Relaxed structures from a DFT study of interstitial H near the interface of HfSiO4 on Si(001)

They can include metastable forms and reference structures, such as a clean host or a free molecule. Learned potentials proposed many of the starting structures, and made any amorphous part.

A periodic cell (H5Hf19O88Si123, charge -1), relaxed in r2SCAN:
235
Lattice="10.8885 0 0 0 10.8885 0 -1.2979 0.0441 32.6726" pbc="T T T"
O 1.221 3.897 0.088
O 3.621 6.798 0.059
O 9.274 1.414 0.163
Si 0.288 5.205 0.446
Si 4.855 5.746 0.385
Si 5.645 10.235 0.454
Si 8.135 2.499 0.621
Si 7.457 8.643 0.623
Si 10.376 0.33 0.7
Si 2.31 2.852 0.75
Si 2.582 7.907 0.718
Si 9.356 4.175 1.728
Si 6.506 1.236 1.756
Si 6.47 6.853 1.77
Si 3.875 4.138 1.885
Si 3.867 9.51 1.861
Si 9.211 9.556 1.888
Si 1.068 1.393 2.054
Si 1.133 6.711 2.054
Si 5.214 2.678 3.143
Si 7.909 5.48 3.078
Si 10.584 8.158 3.218
Si 2.491 10.866 3.236
Si 7.875 0.02 3.275
Si 10.603 2.836 3.287
Si 5.151 8.129 3.274
Si 2.533 5.412 3.375
Si 6.581 4.081 4.493
Si 3.827 1.379 4.572
Si 9.242 1.419 4.6
Si 9.208 6.81 4.559
Si 1.097 9.514 4.572
Si 6.518 9.524 4.613
Si 1.101 4.094 4.68
Si 3.841 6.816 4.692
Si 10.628 0.026 5.916
Si 5.234 5.421 5.941
Si 5.162 0.017 5.955
Si 2.461 2.703 5.979
Si 7.892 2.765 5.952
Si 10.592 5.483 5.955
Si 2.441 8.187 5.984
Si 7.881 8.163 5.96
Si 1.087 1.353 7.335
Si 6.528 1.391 7.3
Si 3.833 4.091 7.298
Si 9.251 4.114 7.331
Si 1.063 6.834 7.319
Si 6.543 6.799 7.344
Si 9.261 9.55 7.28
Si 3.801 9.558 7.339
Si 7.892 0.015 8.639
Si 2.451 5.465 8.636
Si 2.442 0.015 8.716
Si -0.276 2.739 8.682
Si 5.178 2.745 8.669
Si 7.901 5.458 8.719
Si -0.284 8.202 8.668
Si 5.163 8.178 8.687
Si 3.827 1.403 10.037
Si 9.22 1.375 10.023
Si 1.11 4.116 10.019
Si 3.775 6.82 10.037
Si 9.258 6.853 10.05
Si 6.547 9.552 10.031
Si 6.513 4.096 10.064
Si 1.067 9.53 10.058
Si 5.19 0.041 11.384
Si 7.85 2.704 11.416
Si 2.492 2.788 11.389
Si -0.25 5.486 11.372
Si 5.141 5.478 11.403
Si 2.423 8.17 11.428
Si 7.888 8.196 11.424
Si -0.314 10.901 11.376
Si 1.093 1.394 12.637
Si 9.242 4.118 12.665
Si 3.828 9.567 12.715
Si 6.488 1.366 12.849
Si 3.831 4.133 12.828
Si 1.069 6.809 12.821
Si 6.489 6.839 12.766
Si 9.23 9.573 12.799
Si -0.253 2.755 13.948
Si 2.445 0.064 13.998
Si 7.845 5.405 14.042
Si 5.161 8.258 14.141
Si 5.156 2.763 14.245
Si 2.465 5.483 14.206
Si -0.323 8.184 14.153
Si 7.849 10.88 14.217
Si 9.295 1.461 15.343
Si 1.039 4.047 15.415
Si 9.074 6.842 15.415
Si 1.149 9.583 15.376
Si 3.665 1.406 15.508
Si 6.609 4.082 15.593
Si 3.847 6.888 15.551
Si 6.507 9.524 15.681
Si -0.132 0.187 16.613
Si -0.51 5.331 16.57
Si 5.619 5.893 16.707
Si 2.731 8.563 16.806
Si 4.894 10.829 16.842
Si 1.994 2.458 16.888
Si 8.351 2.984 16.87
Si 7.306 7.573 16.869
O 9.355 4.241 17.249
O 0.901 1.264 17.37
O 3.843 9.67 17.486
O 0.31 6.236 17.629
H 10.005 10.308 17.634
O 5.337 0.842 18.141
H 5.258 5.542 18.101
O 8.199 2.125 18.21
O 2.017 8.273 18.236
O 2.326 3.008 18.363
O 7.598 7.588 18.476
Hf 0.516 7.265 19.26
O 3.105 0.674 19.587
Si 4.737 1.05 19.636
O 9.839 8.649 19.728
O -0.416 0.543 19.86
O 4.117 7.776 19.941
Hf 3.156 9.476 19.93
Hf 1.416 2.091 19.957
O 9.773 5.976 19.96
Hf 8.755 1.837 20.133
O -0.187 3.308 20.097
O 4.187 5.087 20.125
O 4.974 2.522 20.232
O 1.863 6.362 20.284
O 1.201 9.313 20.259
O 7.408 0.498 20.365
Hf 8.188 7.373 20.358
O 8.287 3.786 20.528
Si -0.3 9.915 20.479
O 5.135 10.601 20.531
Si 3.454 6.448 20.627
Si 9.719 4.489 20.696
O 2.553 3.206 21.049
Si 4.077 3.701 20.961
O 7.523 9.053 21.274
Si 6.577 10.45 21.52
O 6.946 6.322 21.593
O 1.336 0.943 21.862
O 3.087 9.745 22.04
O -0.68 9.897 22.035
O -0.8 4.826 22.241
O 3.584 6.679 22.196
O 9.262 1.758 22.26
O 9.216 7.374 22.354
O 4.614 4.075 22.456
Si 2.605 0.301 22.703
O 5.666 9.274 22.656
O 6.923 0.548 22.766
O 3.827 1.31 22.843
O 6.766 3.02 23.028
Hf 6.434 5.049 23.196
Si 9.626 6.043 23.213
Hf 7.248 7.999 23.17
Hf -0.253 0.328 23.344
Hf 4.069 8.192 23.34
Si 7.951 1.765 23.381
O 8.185 5.74 23.931
O 5.643 6.951 23.869
Hf 4.739 2.627 24.008
O 2.036 7.948 24.024
O 1.825 10.895 24.105
O 8.858 0.52 24.274
O -0.059 6.234 24.261
H 8.369 2.643 24.535
O 7.821 8.809 24.805
Si 1.326 6.76 24.898
O 5.79 1.292 24.978
O -0.184 9.832 24.963
O 5.685 4.395 25.124
O 2.425 5.582 25.128
O 3.188 3.074 25.23
O 3.93 9.157 25.22
Hf 1.731 9.374 25.73
Hf 8.89 10.065 25.796
Si 2.626 4.301 26.112
O 1.062 7.587 26.267
Si 5.989 1.05 26.528
Si 4.528 9.29 26.728
O 7.452 0.432 26.892
O -1.065 1.072 26.92
O 1.171 4.159 26.866
O 4.973 10.803 27.015
Hf 5.792 4.39 27.118
O 5.699 8.245 27.135
O 5.894 2.457 27.296
O 1.196 10.538 27.257
O 3.667 4.544 27.378
O 9.061 9.01 27.479
O 3.203 9.076 27.614
O 7.678 4.783 27.692
Si 0.193 0.707 27.811
O 1.131 1.945 28.376
Hf 8.387 1.012 28.621
O 5.192 6.124 28.602
Hf 0.646 4.052 28.699
Si 5.803 7.631 28.659
O 9.606 3.206 28.787
Si 8.696 4.599 28.928
O -0.863 5.602 29.031
Si 8.485 8.808 28.953
O 3.557 0.787 29.083
O 7.379 7.615 29.074
O -0.613 0.267 29.189
O 5.305 3.76 29.534
O 7.842 10.202 29.464
Si 2.313 1.639 29.554
Hf 3.732 4.987 29.631
O 1.671 5.671 29.585
O 4.907 8.503 29.669
Hf 3.346 9.719 29.679
O 7.25 2.02 29.814
O 2.428 3.256 29.841
O -1.09 8.455 29.904
O 1.605 8.711 29.934
O 7.785 4.518 30.283
Si 6.615 3.365 30.402
Hf 0.235 6.971 30.366
O 1.573 0.619 30.593
Hf 0.183 10.057 30.739
O 3.99 5.354 31.545
O 3.847 10.241 31.591
O -0.884 6.06 31.714
O 6.177 3.194 31.948
H 6.592 8.294 31.928
O 0.427 8.412 32.077
O -1.021 10.769 32.064
H 1.71 2.187 32.329

A periodic cell (H5Hf19O88Si123, charge -1), relaxed in r2SCAN:
235
Lattice="10.8885 0 0 0 10.8885 0 -1.2979 0.0441 32.6726" pbc="T T T"
O 1.206 3.937 0.078
O 3.596 6.82 0.088
O 9.25 1.432 0.156
Si 4.831 5.775 0.426
Si 5.624 10.247 0.437
Si 0.253 5.228 0.455
Si 8.108 2.506 0.64
Si 7.435 8.655 0.622
Si 10.354 0.348 0.696
Si 2.548 7.929 0.726
Si 2.286 2.887 0.753
Si 9.333 4.187 1.737
Si 6.481 1.24 1.763
Si 6.454 6.876 1.79
Si 3.85 4.157 1.903
Si 3.843 9.533 1.853
Si 9.189 9.572 1.886
Si 1.045 1.416 2.049
Si 1.105 6.729 2.062
Si 5.193 2.689 3.149
Si 7.89 5.495 3.088
Si 10.559 8.176 3.223
Si 2.47 10.889 3.231
Si 7.854 0.029 3.279
Si 10.583 2.851 3.293
Si 5.126 8.154 3.277
Si 2.508 5.432 3.385
Si 6.564 4.092 4.497
Si 3.808 1.391 4.577
Si 9.224 1.429 4.601
Si 9.191 6.822 4.567
Si 1.081 9.529 4.569
Si 6.499 9.537 4.62
Si 1.082 4.107 4.687
Si 3.823 6.833 4.696
Si 10.613 0.037 5.916
Si 5.217 5.433 5.941
Si 5.145 0.029 5.96
Si 2.445 2.714 5.983
Si 7.877 2.775 5.953
Si 10.576 5.495 5.961
Si 2.423 8.202 5.985
Si 7.863 8.173 5.965
Si 1.073 1.36 7.336
Si 6.516 1.399 7.301
Si 3.822 4.1 7.3
Si 9.238 4.12 7.333
Si 1.052 6.843 7.321
Si 6.529 6.804 7.347
Si 3.787 9.566 7.342
Si 9.249 9.558 7.281
Si 7.881 0.022 8.639
Si 2.44 5.472 8.638
Si 2.429 0.021 8.717
Si -0.288 2.744 8.682
Si 5.169 2.753 8.669
Si 7.889 5.463 8.72
Si -0.295 8.21 8.668
Si 5.15 8.183 8.688
Si 3.82 1.406 10.032
Si 9.212 1.377 10.024
Si 1.102 4.117 10.018
Si 3.767 6.822 10.04
Si 9.251 6.856 10.046
Si 6.538 9.555 10.029
Si 6.507 4.098 10.066
Si 1.06 9.534 10.06
Si -0.321 0.015 11.377
Si 5.18 0.041 11.381
Si 7.846 2.706 11.418
Si 2.489 2.787 11.384
Si -0.256 5.49 11.368
Si 5.135 5.477 11.404
Si 2.417 8.171 11.431
Si 7.881 8.197 11.418
Si 1.096 1.392 12.634
Si 9.244 4.12 12.663
Si 3.826 9.564 12.718
Si 6.481 1.362 12.843
Si 3.825 4.129 12.826
Si 1.065 6.805 12.821
Si 6.487 6.838 12.762
Si 9.227 9.565 12.795
Si -0.235 2.767 13.94
Si 2.437 0.052 14.001
Si 7.847 5.408 14.038
Si 5.163 8.251 14.14
Si 5.149 2.755 14.239
Si 2.462 5.478 14.207
Si -0.329 8.175 14.153
Si 7.843 10.872 14.203
Si 9.301 1.458 15.296
Si 1.05 4.048 15.434
Si 9.079 6.83 15.425
Si 1.142 9.565 15.382
Si 3.661 1.395 15.503
Si 6.601 4.084 15.576
Si 3.847 6.88 15.55
Si 6.52 9.504 15.677
Si -0.147 0.184 16.589
Si -0.503 5.327 16.595
Si 5.62 5.887 16.711
Si 8.352 2.977 16.811
Si 2.724 8.542 16.817
Si 4.895 10.801 16.81
Si 2 2.443 16.901
Si 7.319 7.557 16.888
O 9.355 4.219 17.244
O 0.891 1.259 17.322
O 3.85 9.645 17.476
H 9.972 10.318 17.607
O 0.296 6.237 17.667
O 5.359 0.822 18.095
O 8.187 2.053 18.105
H 5.247 5.525 18.1
O 2.042 8.247 18.267
O 2.344 2.969 18.381
O 7.633 7.556 18.494
Hf 0.554 7.224 19.325
O 3.136 0.641 19.567
Si 4.761 1.005 19.587
O -0.345 0.49 19.812
O 9.885 8.607 19.807
Hf 3.169 9.436 19.927
Hf 8.805 1.737 19.994
Hf 1.481 2.091 20.035
O 9.804 5.918 20
O 4.142 7.742 20.016
O 5.056 2.455 20.213
O -0.141 3.277 20.154
O 4.305 5.056 20.213
O 7.454 0.4 20.287
O 1.927 6.292 20.309
O 1.236 9.231 20.335
O 8.293 3.685 20.406
Hf 8.237 7.32 20.375
O 5.161 10.538 20.46
Si -0.254 9.902 20.558
Si 9.689 4.413 20.709
Si 3.508 6.394 20.694
Si 4.213 3.638 20.991
O 2.678 3.191 21.099
O 7.567 9.005 21.272
Si 6.581 10.37 21.429
O 7.023 6.253 21.658
O 1.437 0.88 21.79
O 3.173 9.724 22.045
O 9.196 1.705 22.098
O -0.644 10.043 22.087
O 9.912 4.758 22.28
O 3.635 6.602 22.272
O 9.271 7.382 22.362
O 4.871 3.911 22.478
O 6.816 0.572 22.645
O 5.707 9.233 22.608
Si 2.65 0.268 22.7
O 3.831 1.318 22.924
Si 7.926 1.661 23.133
Si 9.636 6.043 23.225
Hf 7.323 8.015 23.197
Hf 6.514 5.065 23.324
Hf 4.109 8.189 23.344
Hf -0.188 0.575 23.443
O 7.184 3.078 23.406
H 0.416 2.303 23.848
O 5.715 6.966 23.916
O 2.07 7.975 24.03
O 8.222 5.894 24.052
O 1.859 10.827 24.079
Hf 4.617 2.649 24.157
O 0.018 6.191 24.188
O 8.783 0.976 24.369
O 7.823 9.102 24.696
Si 1.325 6.807 24.89
O 5.672 1.273 25.048
O -0.242 10.097 25.052
O 5.624 4.414 25.181
O 2.424 5.651 25.217
O 3.958 9.202 25.195
O 3.104 3.112 25.342
Hf 1.694 9.447 25.71
Hf 8.82 10.329 25.804
Si 2.542 4.365 26.195
O 0.943 7.677 26.204
Si 5.886 1.091 26.613
Si 4.512 9.261 26.714
O 1.087 4.244 26.935
O 7.417 0.663 26.968
O 9.812 1.169 26.981
O 5.657 8.175 27.094
O 5.026 10.73 27.121
Hf 5.706 4.424 27.191
O 5.622 2.498 27.328
O 1.231 10.623 27.265
O 8.955 9.183 27.429
O 3.585 4.617 27.456
O 3.164 9.066 27.573
O 7.622 4.721 27.741
Si 0.203 0.764 27.824
O 1.115 2.007 28.418
Si 5.798 7.648 28.645
Hf 8.403 1.087 28.699
O 5.19 6.14 28.657
Hf 0.598 4.087 28.771
O 9.563 3.211 28.898
Si 8.463 8.892 28.926
Si 8.641 4.602 28.988
O 7.38 7.674 29.031
O 3.527 0.84 29.089
O -0.927 5.615 29.06
O -0.591 0.289 29.199
O 7.839 10.263 29.514
Si 2.296 1.691 29.595
O 5.239 3.797 29.578
O 1.615 5.714 29.64
O 4.908 8.554 29.627
Hf 3.341 9.76 29.646
Hf 3.68 5.038 29.683
O 7.178 2.073 29.816
O -1.089 8.503 29.833
O 2.398 3.306 29.902
O 1.607 8.762 29.942
O 7.72 4.559 30.336
Si 6.548 3.404 30.442
Hf 0.174 7.01 30.387
O 1.561 0.674 30.637
Hf 0.193 10.096 30.745
O 3.973 5.393 31.586
O 3.84 10.257 31.568
O -0.952 6.096 31.726
H 6.57 8.293 31.93
O 6.121 3.206 31.984
O 0.395 8.419 32.071
O -1.041 10.784 32.062
H 1.695 2.225 32.34

A periodic cell (H5Hf19O88Si123, charge +1), relaxed in r2SCAN:
235
Lattice="10.8885 0 0 0 10.8885 0 -1.2979 0.0441 32.6726" pbc="T T T"
O 1.206 3.966 0.039
O 3.564 6.846 0.028
O 9.226 1.472 0.132
Si 4.808 5.816 0.437
Si 0.256 5.249 0.461
Si 5.63 10.271 0.454
Si 7.429 8.672 0.616
Si 10.337 0.383 0.652
Si 8.095 2.539 0.662
Si 2.279 2.914 0.737
Si 2.55 7.966 0.724
Si 9.332 4.213 1.742
Si 6.475 1.264 1.773
Si 6.443 6.902 1.791
Si 3.84 4.181 1.895
Si 3.848 9.556 1.858
Si 9.195 9.595 1.858
Si 1.04 1.429 2.016
Si 1.106 6.757 2.056
Si 5.183 2.713 3.15
Si 7.881 5.515 3.088
Si 2.46 0.021 3.221
Si 10.554 8.199 3.214
Si 7.861 0.043 3.271
Si 10.584 2.859 3.281
Si 5.125 8.174 3.286
Si 2.505 5.454 3.381
Si 6.561 4.107 4.496
Si 3.801 1.407 4.572
Si 9.226 1.442 4.596
Si 9.188 6.841 4.561
Si 1.079 9.545 4.564
Si 6.506 9.553 4.619
Si 1.081 4.118 4.677
Si 3.823 6.846 4.698
Si 10.612 0.049 5.915
Si 7.876 2.784 5.948
Si 5.216 5.445 5.943
Si 5.144 0.043 5.953
Si 2.441 2.728 5.981
Si 10.572 5.504 5.951
Si 2.42 8.214 5.983
Si 7.862 8.186 5.966
Si 1.074 1.37 7.335
Si 6.517 1.407 7.297
Si 3.822 4.107 7.299
Si 9.238 4.128 7.329
Si 1.051 6.848 7.315
Si 6.53 6.813 7.346
Si 3.789 9.574 7.338
Si 9.251 9.566 7.28
Si 7.88 0.027 8.637
Si 2.439 5.476 8.636
Si 2.431 0.027 8.714
Si -0.289 2.751 8.682
Si 5.171 2.757 8.666
Si 7.89 5.467 8.717
Si -0.294 8.212 8.664
Si 5.15 8.189 8.688
Si 3.826 1.406 10.031
Si 9.214 1.377 10.023
Si 1.104 4.12 10.019
Si 3.769 6.823 10.039
Si 9.254 6.858 10.044
Si 6.542 9.555 10.03
Si 6.51 4.098 10.064
Si 1.063 9.533 10.055
Si 5.184 0.04 11.382
Si 7.847 2.703 11.417
Si 2.491 2.783 11.382
Si -0.255 5.492 11.369
Si 5.137 5.474 11.403
Si 2.418 8.17 11.428
Si 7.886 8.194 11.419
Si -0.32 10.897 11.374
Si 1.103 1.378 12.628
Si 9.247 4.115 12.66
Si 3.83 9.559 12.716
Si 6.489 1.355 12.848
Si 3.828 4.12 12.825
Si 1.067 6.808 12.824
Si 6.494 6.831 12.76
Si 9.231 9.56 12.8
Si -0.232 2.752 13.927
Si 2.44 0.039 14.004
Si 7.849 5.396 14.038
Si 5.169 8.245 14.135
Si 5.15 2.742 14.24
Si 2.464 5.471 14.2
Si -0.322 8.176 14.167
Si 7.851 10.864 14.214
Si 9.323 1.445 15.302
Si 1.055 4.027 15.416
Si 9.087 6.816 15.426
Si 1.153 9.566 15.41
Si 3.668 1.371 15.511
Si 3.86 6.864 15.538
Si 6.601 4.067 15.575
Si 6.521 9.489 15.685
Si -0.121 0.197 16.623
Si -0.507 5.287 16.573
Si 5.62 5.867 16.712
Si 8.354 2.96 16.797
Si 2.742 8.511 16.813
Si 4.898 10.779 16.83
Si 2.019 2.442 16.89
Si 7.319 7.532 16.874
O 9.356 4.195 17.258
O 0.903 1.276 17.413
O 3.849 9.625 17.543
H 9.982 10.335 17.632
O 0.318 6.163 17.667
O 5.359 0.8 18.123
O 8.198 2.041 18.113
H 5.245 5.524 18.106
O 2.09 8.173 18.284
O 2.392 2.978 18.377
O 7.626 7.511 18.494
Hf 0.585 7.136 19.3
O 3.149 0.614 19.63
Si 4.782 0.972 19.617
O -0.325 0.425 19.842
O 9.906 8.528 19.762
Hf 1.511 2.061 19.945
Hf 3.193 9.378 19.853
Hf 8.833 1.711 19.954
O 9.809 5.852 20.012
O -0.128 3.221 20.148
O 4.145 7.699 20.119
O 7.507 0.378 20.33
O 5.088 2.413 20.258
O 4.327 5.012 20.279
O 1.933 6.207 20.319
Hf 8.245 7.256 20.337
O 1.268 9.194 20.327
O 8.32 3.612 20.493
Si -0.235 9.81 20.489
O 5.201 10.509 20.482
Si 9.72 4.36 20.734
Si 3.496 6.333 20.746
Si 4.221 3.579 21.02
O 2.685 3.118 21.097
O 7.584 8.948 21.255
Si 6.621 10.33 21.443
O 7.036 6.197 21.665
O 1.376 0.907 21.889
O 9.34 1.615 22.137
O 3.162 9.719 22.054
O -0.638 9.851 22.056
O 9.985 4.706 22.307
O 3.575 6.536 22.331
O 9.28 7.326 22.357
O 4.876 3.837 22.524
O 5.729 9.201 22.605
Si 2.656 0.25 22.71
O 6.942 0.495 22.697
O 3.823 1.302 22.958
Si 8.02 1.631 23.139
Hf 7.31 7.933 23.147
Si 9.652 6.003 23.23
Hf -0.186 0.344 23.282
Hf 6.537 4.995 23.322
Hf 4.109 8.162 23.309
O 7.332 3.069 23.376
O 5.711 6.912 23.885
O 2.07 7.966 24.047
O 8.238 5.838 24.054
O 1.827 10.851 24.095
Hf 4.549 2.648 24.215
O 0.016 6.166 24.221
O 8.913 1 24.408
O 7.798 9.032 24.676
Si 1.325 6.792 24.907
O 5.708 1.308 25.04
O -0.273 9.98 24.95
O 5.613 4.343 25.189
O 2.422 5.635 25.234
O 3.978 9.215 25.154
O 2.987 3.079 25.358
Hf 1.766 9.402 25.712
Hf 8.809 10.216 25.732
Si 2.516 4.364 26.23
O 0.967 7.665 26.228
H -0.965 2.105 26.253
Si 5.969 1.099 26.595
Si 4.541 9.277 26.678
O 7.539 0.728 26.929
O -0.94 1.381 26.888
O 1.048 4.258 26.959
O 5.63 8.135 27.048
O 1.209 10.713 27.113
O 5.168 10.698 27.098
Hf 5.709 4.408 27.223
O 5.68 2.472 27.357
O 8.982 9.208 27.413
O 3.582 4.583 27.464
O 3.158 9.166 27.503
O 7.639 4.701 27.737
Si 0.306 0.85 27.82
O 1.196 2.067 28.413
O 5.204 6.132 28.641
Si 5.797 7.644 28.608
Hf 8.357 1.123 28.759
Hf 0.614 4.135 28.827
O 9.567 3.199 28.896
Si 8.475 8.898 28.909
Si 8.649 4.604 28.998
O 7.384 7.692 28.979
O -0.6 0.323 29.059
O 3.563 0.869 29.092
O -0.918 5.61 29.074
O 7.844 10.274 29.49
Si 2.352 1.731 29.626
O 5.254 3.811 29.563
O 1.631 5.748 29.643
O 4.9 8.56 29.571
Hf 3.697 5.067 29.722
Hf 3.364 9.792 29.686
O -1.08 8.527 29.814
O 7.15 2.065 29.878
O 2.424 3.339 29.95
O 1.615 8.81 29.91
O 7.727 4.556 30.338
Hf 0.2 7.05 30.427
Si 6.535 3.427 30.479
O 1.546 0.7 30.59
Hf 0.173 10.126 30.721
O 3.986 5.434 31.592
O 3.841 10.28 31.566
O -0.934 6.139 31.727
H 6.54 8.312 31.913
O 6.09 3.254 32.006
O -1.097 10.865 31.958
O 0.402 8.5 32.056
H 1.694 2.258 32.321

A periodic cell (H5Hf19O88Si123, charge +1), relaxed in r2SCAN:
235
Lattice="10.8885 0 0 0 10.8885 0 -1.2979 0.0441 32.6726" pbc="T T T"
O 3.567 6.827 0.041
O 9.223 1.451 0.134
O 1.196 3.948 0.051
Si 4.804 5.788 0.434
Si 0.245 5.233 0.462
Si 5.618 10.265 0.454
Si 8.086 2.522 0.638
Si 7.42 8.664 0.616
Si 10.329 0.368 0.676
Si 2.271 2.894 0.737
Si 2.544 7.943 0.726
Si 9.318 4.197 1.733
Si 6.47 1.255 1.769
Si 6.438 6.886 1.784
Si 3.832 4.161 1.897
Si 3.838 9.541 1.856
Si 9.182 9.582 1.87
Si 1.033 1.42 2.03
Si 1.098 6.74 2.059
Si 7.877 5.504 3.084
Si 2.457 0.009 3.225
Si 5.18 2.701 3.151
Si 10.549 8.187 3.217
Si 7.851 0.036 3.274
Si 10.574 2.854 3.282
Si 5.12 8.161 3.28
Si 2.499 5.44 3.383
Si 6.557 4.098 4.496
Si 3.797 1.396 4.574
Si 9.22 1.434 4.597
Si 9.183 6.83 4.561
Si 1.074 9.535 4.566
Si 6.497 9.543 4.618
Si 1.073 4.11 4.68
Si 3.818 6.836 4.696
Si 10.609 0.042 5.916
Si 7.873 2.779 5.95
Si 5.213 5.438 5.942
Si 5.14 0.034 5.955
Si 2.437 2.72 5.98
Si 10.569 5.498 5.955
Si 2.418 8.206 5.983
Si 7.859 8.179 5.964
Si 1.071 1.364 7.336
Si 6.515 1.4 7.297
Si 3.818 4.101 7.298
Si 9.236 4.122 7.331
Si 1.049 6.843 7.316
Si 6.527 6.808 7.346
Si 3.786 9.567 7.34
Si 9.248 9.561 7.279
Si 7.88 0.023 8.637
Si 2.439 5.473 8.637
Si 2.43 0.023 8.715
Si -0.289 2.747 8.683
Si 5.169 2.754 8.665
Si 7.889 5.464 8.718
Si -0.295 8.21 8.664
Si 5.15 8.185 8.689
Si 3.825 1.404 10.03
Si 9.213 1.375 10.024
Si 1.104 4.118 10.02
Si 3.769 6.82 10.04
Si 9.254 6.856 10.044
Si 6.542 9.553 10.031
Si 6.508 4.097 10.063
Si 1.062 9.531 10.055
Si 5.186 0.041 11.383
Si 7.848 2.705 11.416
Si 2.493 2.783 11.381
Si -0.253 5.494 11.37
Si 5.14 5.474 11.405
Si 2.419 8.17 11.428
Si 7.889 8.194 11.419
Si -0.319 10.896 11.375
Si 1.105 1.379 12.627
Si 9.247 4.119 12.659
Si 3.831 9.56 12.715
Si 6.491 1.357 12.847
Si 3.83 4.122 12.824
Si 1.069 6.811 12.825
Si 6.499 6.832 12.761
Si 9.233 9.56 12.803
Si -0.229 2.756 13.922
Si 2.442 0.042 14.004
Si 7.858 5.403 14.044
Si 5.173 8.249 14.133
Si 5.154 2.747 14.24
Si 2.47 5.477 14.198
Si -0.318 8.18 14.173
Si 7.854 10.867 14.213
Si 9.33 1.448 15.299
Si 1.055 4.037 15.409
Si 9.094 6.822 15.439
Si 1.158 9.572 15.415
Si 3.67 1.378 15.507
Si 3.868 6.868 15.539
Si 6.604 4.075 15.575
Si 6.523 9.496 15.683
Si -0.113 0.208 16.626
Si -0.498 5.29 16.585
Si 5.629 5.876 16.717
Si 8.359 2.966 16.786
Si 2.749 8.514 16.812
Si 4.902 10.789 16.827
Si 2.022 2.457 16.878
Si 7.323 7.547 16.881
O 9.364 4.194 17.264
O 0.909 1.292 17.419
O 3.852 9.636 17.549
H 9.991 10.352 17.642
O 0.332 6.148 17.691
O 5.368 0.816 18.117
O 8.202 2.042 18.104
H 5.252 5.53 18.11
O 2.104 8.167 18.285
O 2.394 3.006 18.363
O 7.627 7.547 18.503
Hf 0.595 7.148 19.308
O 3.161 0.643 19.624
Si 4.793 1.002 19.61
O 9.925 8.551 19.765
Hf 3.211 9.401 19.834
O -0.313 0.453 19.85
Hf 8.849 1.736 19.93
Hf 1.524 2.087 19.925
O 9.799 5.873 20.017
O 4.158 7.727 20.129
O 5.097 2.447 20.242
O -0.129 3.237 20.159
O 4.322 5.04 20.259
Hf 8.243 7.296 20.349
O 1.291 9.23 20.309
O 7.517 0.431 20.355
O 1.938 6.253 20.366
O 8.324 3.614 20.497
Si -0.212 9.833 20.484
O 5.219 10.545 20.479
Si 9.716 4.381 20.736
Si 3.513 6.361 20.761
Si 4.226 3.609 21.006
O 2.69 3.144 21.08
O 7.615 9.005 21.269
Si 6.626 10.369 21.457
O 7.014 6.262 21.659
O 1.403 0.927 21.891
O 3.186 9.748 22.042
O -0.587 9.875 22.059
O 9.349 1.617 22.195
O 9.962 4.724 22.312
O 3.644 6.544 22.346
O 9.288 7.358 22.348
O 4.875 3.881 22.507
O 5.75 9.259 22.609
Si 2.699 0.28 22.704
O 6.95 0.553 22.712
O 3.854 1.346 22.917
Si 7.971 1.742 23.086
Si 9.644 6.032 23.226
Hf 7.349 8.011 23.175
Hf -0.121 0.377 23.262
O 7.335 3.176 23.338
Hf 6.484 5.099 23.324
Hf 4.117 8.208 23.307
O 5.74 7 23.922
O 8.222 5.903 24.046
O 2.076 7.998 24.02
O 1.878 10.88 24.094
Hf 4.522 2.708 24.207
O 0.02 6.192 24.197
O 8.822 1.204 24.508
O 7.865 9.195 24.618
Si 1.325 6.83 24.883
O -0.267 10.086 24.918
O 5.688 1.366 25.006
H 8.997 1.839 25.228
O 5.582 4.386 25.172
O 2.421 5.679 25.231
O 3.988 9.206 25.153
O 2.949 3.114 25.324
Hf 1.779 9.436 25.734
Hf 8.876 10.202 25.878
Si 2.493 4.394 26.216
O 0.934 7.711 26.189
Si 5.929 1.101 26.559
Si 4.531 9.283 26.685
O 7.46 0.624 26.888
O 9.811 1.21 26.904
O 1.031 4.295 26.937
O 5.046 10.757 27.049
O 5.659 8.192 27.081
Hf 5.692 4.427 27.23
O 1.141 10.63 27.186
O 5.718 2.489 27.323
O 3.567 4.578 27.445
O 8.979 9.028 27.411
O 3.141 9.132 27.488
O 7.611 4.751 27.728
Si 0.183 0.805 27.799
O 1.115 2.03 28.371
O 5.145 6.152 28.63
Si 5.767 7.654 28.637
Hf 8.368 1.12 28.686
Hf 0.576 4.111 28.789
O 9.536 3.214 28.862
Si 8.449 8.85 28.931
O 3.522 0.856 29.038
Si 8.627 4.618 28.984
O 7.345 7.659 29.044
O -0.63 0.319 29.147
O -0.937 5.618 29.065
O 7.82 10.258 29.405
O 5.245 3.815 29.531
Si 2.294 1.704 29.558
O 1.607 5.724 29.637
O 4.864 8.576 29.584
Hf 3.657 5.044 29.711
Hf 3.321 9.803 29.696
O 7.154 2.066 29.823
O -1.111 8.512 29.848
O 2.384 3.312 29.887
O 1.593 8.785 29.915
O 7.707 4.556 30.324
Si 6.529 3.409 30.443
Hf 0.183 7.03 30.425
O 1.554 0.666 30.57
Hf 0.16 10.112 30.735
O 3.96 5.392 31.586
O 3.828 10.287 31.569
O -0.951 6.114 31.728
H 6.541 8.309 31.915
O 6.086 3.217 31.972
O -1.085 10.827 32.007
O 0.393 8.462 32.063
H 1.679 2.238 32.315
